Simulation summary

wurtzite AlN co-doped with Mg (4.17% of cation sites) and Si (4.17% of cation sites), unstressed, disorder represented by a single Al$_{44}$Mg$_2$Si$_2$N$_{48}$ quasirandom cell by HSE06 -> low-frequency dielectric constant for E ⊥ c, clamped cell 7.78, low-frequency dielectric constant for E ∥ c, clamped cell 9.19